{"formula": "acetic acid-induced Ga–P scission in Ga(OH)2(H2O)-PH2 (a cluster mimicking GaP) in aqueous medium", "case": "3 further explicit waters, etchant at 1 mol/L, a path on which the metal first binds the new group", "xc": "ωB97M-V/SMD//B3LYP-D4", "remark": "this method missed its lab check; includes the metal's uptake of water; the metal may hold too few waters", "electronic energy of the reactant complex relative to the separated reactants [kJ/mol]": -69.8, "electronic energy of the first transition state relative to the separated reactants (Ga-O forms) [kJ/mol]": -43.6, "electronic energy of the first intermediate relative to the separated reactants (with the bond whole and a new group other than water on the metal) [kJ/mol]": -85.8, "electronic energy of the second transition state relative to the separated reactants (H transfer) [kJ/mol]": -4.0, "electronic energy of the second intermediate relative to the separated reactants (with the bond whole and a new group other than water on the metal) [kJ/mol]": -57.8, "electronic energy of the third transition state relative to the separated reactants (Ga-P breaks) [kJ/mol]": -59.2}
{"formula": "single indium solute atom on a substitutional site 4.4 Å below the (111) surface of iridium", "xc": "rev-vdW-DF2", "remark": "this method missed its lab check on pure metals", "substitution energy (In taken from gaseous InH3 minus 3/2 H2, Ir returned to solid Ir) [eV]": -1.28}
{"formula": "orthorhombic WB", "case": "r2SCAN structure, axes c < a < b", "xc": "DFT-PBEsol", "product ρλ of resistivity and mean free path (constant mean free path, along a) [×10⁻¹⁶ Ω m²]": 8.51, "product ρλ of resistivity and mean free path (constant mean free path, along b) [×10⁻¹⁶ Ω m²]": 7.48, "product ρλ of resistivity and mean free path (constant mean free path, along c) [×10⁻¹⁶ Ω m²]": 5.68, "product ρλ of resistivity and mean free path (constant mean free path, from the conductivity's mean over directions) [×10⁻¹⁶ Ω m²]": 7.02}
{"formula": "Ge(110) with H termination away from the reaction site", "case": "reaction SiHCl3(g) → SiHCl2* + Cl* (dissociative adsorption) at two bonded surface atoms (bare Ge and bare Ge), 1.36 nm² cell", "xc": "r²SCAN+rVV10", "remark": "this method missed its lab check on barriers", "activation barrier (from the adsorbed state) [eV]": 0.46, "transition-state energy (relative to the separated reactants) [eV]": 0.10, "reverse barrier [eV]": 1.69, "overall barrier (largest rise from any state to a later one) [eV]": 0.46}